Simulation summary

We ran r²SCAN+rVV10 on C16H12BrMnN2O3S in P-1, triclinic and found that its unsigned quadrupole coupling constant (QCC) of S is 39.1 MHz, its highest-frequency S NQR line is 21.5 MHz, its EFG V_zz (Br) is 32.4 ×10²¹ V/m², its EFG asymmetry parameter η at the Br site is 0.05, its unsigned quadrupole coupling constant (QCC) of Br is 242 MHz and its highest-frequency Br NQR line is 121 MHz. We ran r2SCAN meta-GGA on Au1 Ba1 Ga2 Ir1 in P4/mmm, tetragonal and found that its total DOS at the Fermi energy calculated with SOC is 0.26 per eV per atom. We ran r2SCAN meta-GGA on Nb2 Pt6 Ru1 in C2/m, monoclinic and found that its average Bader volume per Nb atom is 11.7 Å^3, its average Bader volume per Ru atom is 14.2 Å^3 and its average Bader volume per Pt atom is 16.9 Å^3. When Ba3 Pu1 Te4 in Cmmm, orthorhombic is calculated with r²SCAN+rVV10, the μ_0M is 0.21 T and the spin polarization at the Fermi level is 69 %.